Calculated properties

Calculations on O-vacancy defect near the interface between HfO2 and GaN(0001) (0.8 Å from the Ga-face GaN (0001) interface (interface 1) into the amorphous HfO2, bonded to 1 Ga + 2 Hf) with HISS (remark: one site in one model; includes a wider rearrangement of the stack; not converged with the cell's size; the same calculation in HSE06 missed its lab check) yield a Hubbard U of the defect level, U_eff, with q = 0 as the middle charge state of 2.58 eV and a Hubbard U of the defect level, U_eff, with q = -1 as the middle charge state of -0.22 eV.
With r2SCAN with semicore states, we obtain for a Zn atom (bonded to 4 O at 1.96 to 2.01 Å) in amorphous In-Zn-O with In:Zn = 1:5 (pristine, quenched model 5) (remark: such values missed their lab check; a learned potential made the glass; the sign means little, as η is near 1) a C_Q(⁶⁷Zn) of -12.8 MHz.
Calculations on Al(CH3CH(CH2)CH3)F2 adsorbed on Al-terminated NiAl(100) with rev-vdW-DF2 yield an adsorption-induced change in zero-point energy of 0 eV, a q_Bader(ads) of -1.06 e, a Δφ on adsorption at 1.0 nm² per adsorbate of -0.06 eV and an upper end of the adsorbate's harmonic vibrational spectrum of 3000 cm⁻¹.
With rev-vdW-DF2, we obtain for the reaction AlH(CH3)2* → AlH(CH3)* + CH3* on Al/Ir-terminated IrAl(110) precovered with 3.9 Al per nm² (1.02 nm² cell) (remark: this method missed its lab check on clean surfaces' barriers; the clean surface was searched harder than the layer; the saddle is mainly another motion than the bond's breaking) a transition-state destabilization relative to the clean surface, both energies referenced to the gas (positive = less stable) of 1.37 eV.
Calculations on Sn incorporated on the Ga sublattice neighboring Be incorporated on the Ga sublattice in monoclinic gallium sesquioxide (charge +1, at a 4-fold site of Ga and a 6-fold site of Ga, Cs symmetry, atom: the defect's Be, with 4 O as neighbours) with HSE06 at r2SCAN's lattice yield a highest single-atom vibrational wavenumber with all other atoms frozen of 778 cm⁻¹.
With CCSD(T)//ωB97X-D3(BJ), we obtain for the gas-phase dissociation MoOCl(NEtMe) → MoOCl + NEtMe (remark: not checked against measurements; some of this molecule's thresholds have a large triples correction; a ground state's spin is unsure) a bond strength (BDE, 0 K) of 3.44 eV.
Calculations on Ti(CH3CH(CH3)O)4 adsorbed on Si-terminated C54-TiSi2(111) precovered with 3.3 N(CH3)2 per nm² (1.82 nm² cell) with RPBE//rev-vdW-DF2 (remark: the same calculation in rev-vdW-DF2 missed its lab check on clean surfaces; it binds differently on the clean surface) yield an adsorption energy relative to that on the clean surface (positive = destabilized) of 0.14 eV.
Calculations on near-interface V_O, SiO2 on Si-strained Si0.75Ge0.25(001) (5.7 Å into the amorphous SiO2 from interface 1, total charge 0, reaction: Si-Si + a free H atom → Si• + H-Si, or a bridge of H) with LC-ωPBE + transition-state theory with a kT/h prefactor (remark: one path at one site in one model; may include a change elsewhere in the stack; not checked against measurements) yield a log10 of the ZPE-corrected reverse rate constant in s⁻¹ at 125 °C of -13.2 and a log10 of the ZPE-corrected reverse rate constant in s⁻¹ at 400 °C of -2.3.
Calculations on an O atom (bonded to 2 In and 1 Zn; to 2 In, 1 Ga and 1 Zn without the defect; 2.78 Å from the defect) at interstitial H (charge -1; as a hydroxyl; nearest metals In at 2.6 Å, Ga at 2.6 Å, In at 2.7 Å, Ga at 2.8 Å and In at 2.8 Å) in amorphous 2:3:1 indium-gallium-zinc oxide with HSE06 on r2SCAN geometries (remark: such values missed their lab check; a learned potential made the glass; metals trap two of the electrons, and in HSE06 such forms are almost never as stable as charge +1; includes a lasting rearrangement of the glass) yield an oxygen-17 quadrupolar coupling C_Q of 4.79 MHz.
Calculations on an unsupported 3-nm-thick nanosheet with (111) faces, made of cobalt metal (Fm-3m) (15-atomic-layer film with current flowing along [1-21] at 300 K) with RPBE on rescaled PBEsol geometries (remark: not checked against measurements) yield a ballistic conductance per unit width of 47.6 G₀/nm, a ballistic electrical conductance divided by cross-section area of 1.20 ×10¹⁵ S/m², a specific ballistic conductance (G/A) divided by its bulk value of 0.752, a ratio of electrical conductivity to that of the bulk for a common constant relaxation time of 0.788 and a percentage of ballistic conductance carried by majority-spin electrons of 40 %.
Calculations on an O atom (bonded to 3 Ga; 2.79 Å from the defect) at an O vacancy (charge 0; the missing O was bonded to 3 Ga; nearest metals Ga at 1.5 Å, Ga at 1.6 Å, Ga at 2.6 Å, In at 3.1 Å and Ga at 3.4 Å) in amorphous In-Ga-O with In:Ga = 1:2 with r²SCAN (remark: not checked against measurements; a learned potential made the glass; with the core hole its sign may differ) yield an O 1s binding energy shift in the initial-state approximation, relative to the O mean in the pristine film of 0.03 eV and a defect-induced initial-state shift in the O 1s binding energy of the same atom of -0.24 eV.
With HSE06, we obtain for Sc incorporated on the Zr sublattice neighboring C incorporated on the O sublattice in m-zirconium(IV) oxide (charge +1, spin 1, on the O site with 3 Zr at a mean 2.09 Å, about C1 symmetry, nucleus: Sc with 6 O at 2.03 to 2.22 Å and 1 C at 2.37 Å, part of the defect, 2.37 Å from the atom with the most spin) (remark: not checked against measurements; the sign means little, as η is near 1) a ⁴⁵Sc quadrupolar coupling constant CQ of 15.2 MHz and an EFG asymmetry parameter η of 0.97.
With r2SCAN+rVV10, we obtain for the removal of one surface atom as SiBr(g) on silicon (111) surface, initially bare with a (2×2) adatom and rest-atom structure, with 3.9 × 10¹⁴ Br atoms/cm² adsorbed (periodic surface cell, 1.53 nm² in area) (remark: not checked against measurements; an upper bound) a ΔE_rem (minimum over sites found, any ligands supplied by the surface) of 4.40 eV.
Calculations on Mo((CH3)3CN)2(N(CH3)2)2 adsorbed on Mo(321) precovered with 5.4 CH3 per nm² (slab area 1.67 × 10⁻¹⁴ cm² per cell) with r2SCAN+rVV10//rev-vdW-DF2 (remark: the same calculation in rev-vdW-DF2 missed its lab check on clean surfaces; the layer rearranges into a higher form than its reference, and a lower one may exist; an adsorbed state may be short-lived; the search may have missed a lower arrangement of the layer) yield an adsorption energy E_ads (negative = bound) of -2.29 eV and an adsorption energy relative to that on the clean surface (positive = destabilized) of 3.02 eV.
With ωB97X-D3(BJ), we obtain for gaseous SnCl2F2 an electric dipole moment of 1.49 D.
With PBEsol, we obtain for the band of the rock of CH3 bonded to N (one mode per cell) at the reacting site after the step O-H* + (O)2Hf(NEtMe)2* → (O)3Hf(NEtMe)* + HNEtMe (earlier: Hf(NEtMe)4 binds at O-H and loses NEtMe as HNEtMe, then the grafted group loses NEtMe as HNEtMe to another O-H) on OH-terminated amorphous SiO2 (4.1 OH nm⁻²) (computational cell 1.5 nm² in area) (remark: such values missed their lab check in r2SCAN+rVV10; one small patch, and a learned potential made the glass; the product may have lower forms) a wave number (harmonic) of 1082 cm⁻¹.
Calculations on an O atom (bonded to 1 In, 1 Ga and 1 Zn; 3.07 Å from the defect) at an O vacancy holding one H (charge -1; as H on metal; the missing O was bonded to 1 In, 1 Ga and 2 Zn; nearest metals Zn at 1.5 Å, Ga at 1.7 Å, Zn at 2.0 Å, In at 2.6 Å and Ga at 3.5 Å) in amorphous 1:3:6 indium-gallium-zinc oxide with r²SCAN (remark: not checked against measurements; a learned potential made the glass; metals trap two of the electrons, and in HSE06 such forms are almost never as stable as charge +1; without the cell's charged background, about 0.2 eV higher per unit of positive charge; with the core hole its sign may differ) yield an O 1s binding energy shift in the initial-state approximation, relative to the O mean in the pristine film of -0.22 eV and a defect-induced initial-state shift in the O 1s binding energy of the same atom of -0.20 eV.
With optB88-vdW//rev-vdW-DF2, we obtain for the reaction RuCl4* + Si* → RuCl3* + SiCl* on Ru(0001) precovered with 11.8 Si per nm² (1.02 nm² cell) (remark: the same calculation in rev-vdW-DF2 missed its lab check on clean surfaces' barriers; the layer has a lower arrangement that the search missed; the barrier may be too high, as the path starts above the reactants' lowest state; the surface itself rearranges; a lower path, on which other bonds change too, may exist; only an estimate, as no saddle converged) a transition-state destabilization relative to the clean surface, both energies referenced to the gas (positive = less stable) of 1.92 eV.
With r2SCAN+rVV10, we obtain for polar orthorhombic (Pca2_1) ZrO2, La on 6.25% of cation sites, Sc on 6.25% of cation sites, compensating O vacancies on 3.12% of O sites (zero stress, one Zr28La2Sc2O62 SQS supercell, best unconstrained minimum-energy path found for switching 32 f.u.) (remark: a more distorted form of the stress-free polar phase is lower; the saddle is unconfirmed) a volume per cation site at the transition state of 34.37 Å3 and a theoretical bandgap energy (at the transition state) of 3.98 eV.
With DD-r2SCAN, we obtain for a Ga-site vacancy neighboring S incorporated on the As sublattice in zinc-blende gallium monoarsenide (F-43m) (net spin moment: 1 μB for charge -1, 0 μB for charge -2) a (2−/−) double acceptor level above the valence band of 0.51 eV and a (2−/−) double acceptor level below the conduction band of 0.84 eV.
Calculations on vanadium incorporated on the Hf sublattice in monoclinic hafnium(IV) oxide (charge -2, spin 3/2, about C1 symmetry, nucleus: Hf with 7 O at 2.01 to 2.27 Å, 3.11 Å from the atom with the most spin) with PBEsol on HSE06 geometries yield a spin-up minus spin-down electron count in the atom's Voronoi cell of 0.016 electrons.
Calculations on gaseous TiCl2(OtBu) (name: (tert-butoxo)dichlorotitanium) with G0W0@ωB97X-D3(BJ)//ωB97X-D3(BJ) (remark: not checked against measurements) yield a binding energy of the occupied level numbered 13 from the HOMO, degenerate sets counted once of 14.6 eV, a binding energy of the occupied level numbered 14 from the HOMO, degenerate sets counted once of 16.0 eV, a binding energy of the occupied level numbered 15 from the HOMO, degenerate sets counted once of 16.6 eV, a binding energy of the occupied level numbered 16 from the HOMO, degenerate sets counted once of 19.1 eV, a binding energy of the occupied level numbered 17 from the HOMO, degenerate sets counted once of 23.0 eV and a binding energy of the occupied level numbered 18 from the HOMO, degenerate sets counted once of 24.0 eV.
With LAK on r2SCAN geometries, we obtain for an In atom (neighbours O at 2.02, 2.12, 2.15, 2.17 and 2.20 Å; nearest metal In at 3.17 Å; 2.36 Å from the defect) at an O vacancy (charge +2; the missing O was bonded to 4 In; nearest metals In at 2.2 Å, In at 2.2 Å, In at 2.4 Å, In at 2.4 Å and In at 3.0 Å) in amorphous In-Zn-O with In:Zn = 5:1 (remark: such values missed their lab check, which had only other elements; a learned potential made the glass; the sign means little, as η is near 1) a ¹¹⁵In quadrupolar coupling constant C_Q of 207 MHz and an EFG asymmetry parameter η of 0.92.
Calculations on Br trapped at a vacancy of Al in TiAl3 (I4/mmm) (the lowest of the inequivalent Al sites, Br next to 4 Ti and 8 Al, including the vacancy's formation, Br taken from Br2 gas, removed Al referred to the pure element) with RPBE on rescaled r2SCAN geometries (remark: not checked against measurements) yield an E_sol (no ZPE) of 2.18 eV and a ZPE-corrected solution energy (ZPE from r2SCAN) of 2.20 eV.
Calculations on vacancy-assisted Ir migration in niobium disilicide (P6_222) (Si-site substitutional–vacancy pair, vacancy also on the Si site) with r²SCAN (remark: this method missed its lab check) yield a diffusion activation energy at constant vacancy concentration of 0.39 eV.
Calculations on Rh incorporated on the B sublattice in cubic boron nitride with HSE06 yield a r_min(Rh–N), charge state q = -1 of 1.90 Å, a displacement of Rh from the lattice site in charge state -1 of 0.00 Å, a r_min(Rh–N), charge state q = -2 of 1.91 Å and a displacement of Rh from the lattice site in charge state -2 of 0.09 Å.
With r2SCAN molecular dynamics, we obtain for one impact of a neutral 25 eV Ar atom on initially bare TiN(100), after 11.2 exchanges per nm² of N for 2 O (incident along the normal, on a line that passes 1.72 Å from O 0.4 Å above the top and 1.61 Å from O 0.2 Å above the top, slab at 0 K, depths below the host's highest atom, negative above it) (remark: one trajectory, not a mean) a projectile depth at 1.2 fs of -3.56 Å, a projectile depth at 7.1 fs of -2.91 Å, a projectile depth at 13 fs of -2.27 Å, a projectile depth at 19 fs of -1.63 Å, a projectile depth at 26.6 fs of -0.93 Å and a projectile depth at 29.4 fs of -0.75 Å.
With r2SCAN+rVV10, we obtain for an adatom of F on free-standing monolayer MoS2 (2H) under 2% biaxial compression (remark: not checked against measurements) a neutral defect formation energy referenced to F2 gas of -0.51 eV.
With HSE06 + one-dimensional multiphonon theory, we obtain for a H interstitial defect neighboring Ge incorporated on the Si sublattice in 4H-carborundum (quasi-cubic Si site, spin moment 1 μB in charge state 0 and 0 μB in charge state -1) (remark: one charge is never the lowest (negative U); the pair isn't bound at some charges; such values missed their lab check badly, and real capture can be far faster) a direct MPE electron capture cross section at 300 K (initial charge 0) of 5.9e-19 cm², a direct MPE electron capture cross section at 150 K (initial charge 0) of 4.4e-19 cm², a direct MPE electron capture cross section at 450 K (initial charge 0) of 1.3e-18 cm², an electron capture coefficient Cn at 300 K by direct multiphonon capture, initial charge state 0 of 1.2e-11 cm³/s and an Ea of the electron capture cross section around 300 K, defect initially in charge state 0 of 0.03 eV.
Calculations on vanadium incorporated on the Hf sublattice in hafnium(IV) silicate (I4_1/amd) (net spin moment: 1 μB for charge 0, 2 μB for charge -1) with HSE06 yield a generalised configuration coordinate offset ΔQ between the 0 and -1 charge states of 2.54 amu^½ Å and a max. atomic displacement, 0/-1 of 0.35 Å.
Calculations on Li incorporated on the Ga sublattice neighboring Al incorporated on the Ga sublattice in wurtzite gallium mononitride (P6_3mc) (charge 0, spin 1, about C1 symmetry, nucleus: N with 3 Ga at 1.89 to 1.91 Å and 1 Li at 1.92 Å, 3.4 Å from the atom with the most spin) with DD-PBE0 on HSE06 geometries yield a ¹⁴N isotropic hyperfine coupling constant of 2.71 MHz, a ¹⁴N anisotropic hyperfine constant b (A∥ = a + 2b) of 1.75 MHz, a ¹⁴N NQCC of -1.64 MHz and a spin-up minus spin-down electron count in the atom's Voronoi cell of 0.078 electrons.
Calculations on tungsten monocarbide (P-6m2) (WC prototype, [0001] tensile loading, all other stresses zero) with r²SCAN yield a transverse strain along [2-1-10] at 1% tensile strain of -0.2 %, a transverse strain along [2-1-10] at 2.5% tensile strain of -0.4 %, a transverse strain along [2-1-10] at 5% tensile strain of -0.8 %, a transverse strain along [2-1-10] at 7.5% tensile strain of -1.1 %, a transverse strain along [2-1-10] at 10% tensile strain of -1.5 % and a transverse strain along [2-1-10] at 12.5% tensile strain of -1.8 %.